r²SCAN+rVV10 predicts that the etch step *ZnCl + HCl(g) → *ZnCl-Cl + H (on 1 S) (HCl splitting its H-Cl bond; once the site has reacted with 1 HCl) on clean zincblende ZnS(110) (1.22 nm² surface cell) (remark: the saddle covers only a later part of the step) has a r(Zn-Cl) at the TS, bond formed of 2.35 Å, a chlorine-hydrogen distance in the transition-state geometry, for the bond that breaks of 1.58 Å and a minimum possible magnitude of the TS imaginary frequency of 149 cm^-1.
PBEsol on r²SCAN+rVV10 geometries gives perovskite KTaO3 ((111) film at -2% biaxial strain, space group R-3m, pseudocubic axes a ≤ b ≤ c) (remark: not checked against measurements) an average Born effective charge of O along the a axis of -3.29 e, an avg. O Born effective charge (BEC, bb component) of -3.29 e and a mean oxygen Born dynamical charge along c of -3.29 e.
RPBE at r²SCAN's lattice predicts that the C-Li pair (C(As)–Li(i)) in zinc-blende GaAs (charge 0, C3v symmetry, local vibrational mode: the 2nd highest of 4, 2-fold degenerate) has a harmonic vibrational frequency (64-site supercell, single k-point) of 530 cm^-1.
DD-r²SCAN gives Re on Al's site in wurtzite AlN [P63mc] (net spin 1 μB at charge +1 and 0 μB at charge 0) a transition level ε(+/0) measured from the VBM of 3.75 eV and a transition level ε(+/0) measured down from the CBM of 2.90 eV.
r²SCAN molecular dynamics gives one impact of a neutral 50 eV Ar atom on rearranged form of amorphous Si3N4 with NH2 and NH (incident at 55° from the normal, on a line that passes 1.34 Å from H 2.4 Å below the top and 1.36 Å from N 3.0 Å below the top, slab at 0 K, depths below the host's highest atom, negative above it) (remark: one trajectory, not a mean; a learned potential made the glass) a projectile kinetic energy at 26.6 fs of 38.64 eV, a projectile kinetic energy at 31.4 fs of 37.32 eV, a projectile kinetic energy at 43.6 fs of 20.09 eV, a projectile kinetic energy at 48.8 fs of 13.90 eV, a projectile kinetic energy at 83.6 fs of 12.15 eV and a projectile kinetic energy at 117.3 fs of 12.44 eV.
r²SCAN molecular dynamics gives one impact of a neutral 50 eV Ar atom on fluorinated monoclinic HfO2(-111), with 18.3 F per nm² (incident along the normal, aimed at a point 0.1 Å from the highest atom, which is F, on a line that passes 0.08 Å from F 1.8 Å above the top and 0.69 Å from Hf at the top, slab at 0 K, depths below the host's highest atom, negative above it) (remark: one trajectory, not a mean) a ΔE_pot(t = 0.8 fs) of 0.00 eV, a ΔE_pot(t = 5 fs) of 0.15 eV, a ΔE_pot(t = 9.2 fs) of 2.14 eV, a ΔE_pot(t = 13.7 fs) of 13.83 eV, a ΔE_pot(t = 17.1 fs) of 22.82 eV and a ΔE_pot(t = 22.4 fs) of 26.26 eV.
LDA predicts that zinc blende GaN with Sr on 8.33% of the cation sites and Hf on 8.33% of the cation sites (stress-free, one quasi-random Ga40Sr4Hf4N48 cell) (remark: not checked against measurements) has a unit-cell dimension a of 4.567 Å.
r²SCAN predicts that the Al-Ta pair (Al(Hf)–Ta(Hf)) in ordered Hf0.5Zr0.5O2 [Pc] (alloy with ordered site occupancies, energetically preferred defect structure taken separately for each charge) (remark: the supercell may bias an open shell's anisotropy; not checked against measurements) has a rate of change of the formation energy with equibiaxial tensile strain in (001), charge +1, Fermi level at the top of the valence band of 115 meV/% and a rate of change of formation energy with axial tensile strain, stress applied along [100] only, charge +1, electron chemical potential at the valence band maximum of 7 meV/%.
r²SCAN+rVV10 predicts that a stepped Ir(100) surface with a single Pt adatom at a close-packed step has a distance to the nearest Ir atom at the step's foot of 2.60 Å, a qB at the foot of the step of -0.17 e and a Hirshfeld spin moment, absolute value, at the step's foot of 0.00 μ_B.
transition-state theory on RPBE//r²SCAN+rVV10 gives the reaction Sn-O-H* + AlMe3 → Sn-O-AlMe2* + CH4 (next cycle's ligand exchange; following O-H* + SnCl4 → O-SnCl3* + HCl and then O-SnCl3* + H2O → O-SnCl2(OH)* + HCl and then O-SnCl2(OH)* + H2O → O-SnCl(OH)2* + HCl and then O-SnCl(OH)2* + H2O → O-Sn(OH)3* + HCl; the grafted Sn is bonded to one O and one OH of the surface) on α-cristobalite SiO2(101) with 4.9 single silanols per nm² (1.63 nm² cell) (remark: r2SCAN+rVV10 missed its lab check on barriers; the starting surface has a lower form) a log10 of the rate constant (s⁻¹) for reaction from the adsorbed state at 100 °C of 11.0, a log10 of the rate constant (s⁻¹) for reaction from the adsorbed state at 200 °C of 11.3, a log10 of the rate constant (s⁻¹) for reaction from the adsorbed state at 300 °C of 11.5 and a log10 of the rate constant (s⁻¹) for reaction from the adsorbed state at 400 °C of 11.6.
r²SCAN+rVV10//rev-vdW-DF2 predicts that MoF4 adsorbed on Si-terminated Mo3Si(110) precovered with 17.7 Si per nm² (1.35 nm² cell) (remark: the same calculation in rev-vdW-DF2 missed its lab check on clean surfaces; the surface itself rearranges; the search may have missed a lower arrangement of the layer) has an adsorption energy, with more negative values meaning stronger binding of -2.02 eV.
optB88-vdW//rev-vdW-DF2 predicts that Mo(CH2CHCHCH2)3(ads) on O-precovered Mo(110) with an O areal density of 9.1 × 10^14 cm⁻² (surface cell area 1.75 nm²) (remark: the same calculation in rev-vdW-DF2 missed its lab check on clean surfaces) has an adsorption energy, with more negative values meaning stronger binding of -2.24 eV.
PBEsol on r²SCAN geometries gives vacancy-mediated Ta diffusion in trigonal Ni2Al3 [P-3m1] (on the Al sublattice, in a pair with one Al vacancy) (remark: not checked against measurements; activation energies built on it missed their lab check) a migration energy in the (001) plane of 0.87 eV, an upper bound on the barrier to 3D long-range migration, Em of 1.04 eV and a highest saddle-point energy for solute jumps, relative to the most stable solute–vacancy pair of 0.87 eV.
TASK gives V_Ga near the HfO2/GaAs(110) interface (d = 3.3 Å from interface 2 into GaAs, bottom (110) face of GaAs facing HfO2, 4-fold As coordination) (remark: one site in one model; one charge is only metastable; the defect moves or rebonds away from this site; includes a wider rearrangement of the stack; not converged with the cell's size; the same calculation in HSE06 missed its lab check) a +2/+1 CTL relative to the GaAs VBM of -0.24 eV.
transition-state theory with Eckart tunneling on PBE0-D3(BJ)//ωB97X-D3(BJ) gives gas-phase ligand exchange between Si(CH3)3(N(CH3)2) and GeH4 to give SiH(CH3)2(N(CH3)2) and GeH3CH3 (remark: not checked against measurements) a log₁₀ of the second-order rate constant (cm³ molecule⁻¹ s⁻¹) in the infinite-pressure limit at 100 °C of -57.3, a log₁₀ of the second-order rate constant (cm³ molecule⁻¹ s⁻¹) in the infinite-pressure limit at 200 °C of -48.2, a log₁₀ of the second-order rate constant (cm³ molecule⁻¹ s⁻¹) in the infinite-pressure limit at 300 °C of -42.2 and a log₁₀ of the second-order rate constant (cm³ molecule⁻¹ s⁻¹) in the infinite-pressure limit at 400 °C of -38.0.
rev-vdW-DF2 gives NO adsorbed on Ru(0001) precovered with 1.3 hfac per nm² (1.59 nm² cell, hfac: hexafluoroacetylacetonate) a d_min(N–Ru), adsorbate N to surface Ru of 2.03 Å and an intramolecular N–O bond length of the adsorbed species of 1.23 Å.